[r²SCAN+rVV10] C5H10BrN3O (P-1): formation energy = -0.34 eV atom⁻¹
[r2SCAN] Hf (Fm-3m): L* = 77, a* (CIELAB colour) = 6, CIELAB b* = 9, C*ab = 11